First-principles data

We ran DFT-PBEsol on L21 MnIr2Si (remark: without LO-TO splitting) and found that its maximum zone-center phonon frequency (no LO-TO splitting) is 280 cm^-1. When Hg3ZnSe3Te in Pmm2, no. 25 is calculated with Stillinger-Weber (force field) (remark: without LO-TO splitting), the maximum zone-center phonon frequency (no LO-TO splitting) is 299 cm^-1. We ran PET-MAD-S 1.6 (machine-learned potential) on ScPt5Sb in P4/mmm, no. 123 (remark: without LO-TO splitting) and found that its maximum zone-center phonon frequency (no LO-TO splitting) is 246 cm^-1. When Ti6TaAl5 in Cmmm, no. 65 is calculated with EAM (force field) (remark: without LO-TO splitting), the maximum zone-center phonon frequency (no LO-TO splitting) is 275 cm^-1. We ran PET-OMat-S (machine-learned potential) on Ba6MgAu in I4/mmm, no. 139 (remark: without LO-TO splitting) and found that its maximum zone-center phonon frequency (no LO-TO splitting) is 166 cm^-1. We ran DFT-r2SCAN on C4H12Cl2CoN20 in P4nc, no. 104 (at 4 gigapascals) (remark: without LO-TO splitting) and found that its maximum zone-center phonon frequency (no LO-TO splitting) is 3587 cm^-1. We ran DFT-PBEsol on Cs2BaClI3 in Immm, no. 71 (remark: without LO-TO splitting) and found that its maximum zone-center phonon frequency (no LO-TO splitting) is 224 cm^-1. We ran MACE-MPA-0 (machine-learned potential) on CuInSiTe4 in I-4 (remark: without LO-TO splitting) and found that its maximum zone-center phonon frequency (no LO-TO splitting) is 329 cm^-1. When CsRbBrI in P4/mmm, no. 123 ([100] axis strained uniaxially by -3%) is calculated with r²SCAN+D4 (remark: without LO-TO splitting), the maximum zone-center phonon frequency (no LO-TO splitting) is 92 cm^-1. We ran GFN1-xTB (tight binding) on Si4Ge3Sn in Pmm2 (+1.5% biaxial strain in the (010) plane) (remark: without LO-TO splitting) and found that its maximum zone-center phonon frequency (no LO-TO splitting) is 347 cm^-1. We ran PET-MAD-S 1.6 (machine-learned potential) on Pb7S6Se in R-3, no. 148 (remark: without LO-TO splitting) and found that its maximum zone-center phonon frequency (no LO-TO splitting) is 208 cm^-1. We ran DFT-PBEsol on FeIr2Zn in P4/mmm, no. 123 (remark: not the ground state; without LO-TO splitting) and found that its maximum zone-center phonon frequency (no LO-TO splitting) is 284 cm^-1. When Fe2Al3 in P-3m1, no. 164 is calculated with MACE-MPA-0 (machine-learned potential) (remark: not the ground state; without LO-TO splitting), the maximum zone-center phonon frequency (no LO-TO splitting) is 342 cm^-1. When NbCo2Sb in Fm-3m is calculated with MACE-MPA-0 (machine-learned potential) (remark: without LO-TO splitting), the maximum zone-center phonon frequency (no LO-TO splitting) is 168 cm^-1. When Ag6Pd in R-3, no. 148 is calculated with MACE-MPA-0 (machine-learned potential) (remark: without LO-TO splitting), the maximum zone-center phonon frequency (no LO-TO splitting) is 145 cm^-1. We ran PET-OMat-S (machine-learned potential) on TiRu2RhAl2 in P4mm, no. 99 (remark: without LO-TO splitting) and found that its maximum zone-center phonon frequency (no LO-TO splitting) is 356 cm^-1. When ZrIrSb in P-62m is calculated with PET-MAD-S 1.6 (machine-learned potential) (remark: without LO-TO splitting), the maximum zone-center phonon frequency (no LO-TO splitting) is 223 cm^-1. When Fe6InGe in P4/mmm is calculated with PET-OMat-S (machine-learned potential) (remark: without LO-TO splitting), the maximum zone-center phonon frequency (no LO-TO splitting) is 267 cm^-1. We ran PET-OMAD-S (machine-learned potential) on Ca3Ag2AsP3 in Cm (remark: without LO-TO splitting) and found that its maximum zone-center phonon frequency (no LO-TO splitting) is 363 cm^-1. We ran rVV10 on C2H6N10O2 in P-1, no. 2 (at 6 gigapascals) (remark: without LO-TO splitting) and found that its maximum zone-center phonon frequency (no LO-TO splitting) is 3097 cm^-1. We ran MACE-MPA-0 (machine-learned potential) on CsOsBr6 in R-3m (remark: without LO-TO splitting) and found that its maximum zone-center phonon frequency (no LO-TO splitting) is 215 cm^-1. When ZrMo2S8 in P-3m1, no. 164 is calculated with PET-OMAD-S+D3(BJ) (machine-learned potential) (remark: without LO-TO splitting), the maximum zone-center phonon frequency (no LO-TO splitting) is 529 cm^-1. We ran EAM (force field) on Ni7Pt2 in P-31m, no. 162 (remark: without LO-TO splitting) and found that its maximum zone-center phonon frequency (no LO-TO splitting) is 288 cm^-1. We ran PET-OMat-S (machine-learned potential) on ZrZnInAl in Pmmm, no. 47 (remark: without LO-TO splitting) and found that its maximum zone-center phonon frequency (no LO-TO splitting) is 280 cm^-1.